{"formula": "Al6TaTi", "sg": "Cmmm", "case": "-1.5% biaxial strain in the (001) plane", "xc": "PET-MAD-S 1.6 (machine-learned potential)", "volume [Å³ per atom]": 15.2}
{"formula": "Na3As-type Na3Sb", "xc": "PET-OMAD-S (machine-learned potential)", "bulk modulus [GPa]": 20}
{"formula": "SiC", "sg": "P63/mmc", "xc": "DFT-PBEsol", "density [g/cm³]": 3.987, "mean distance to the nearest neighbour [Å]": 2.029, "lattice constant a [Å]": 2.853, "lattice constant c [Å]": 4.737, "shortest distance from Si to another atom [Å]": 2.029, "measured": "SiC (6H, P63mc): density 3.21 g/cm³"}
{"formula": "ZnNaCO3F", "sg": "P-6m2", "case": "at 4 GPa", "xc": "DFT-PBE", "volume [Å³ per atom]": 11.2}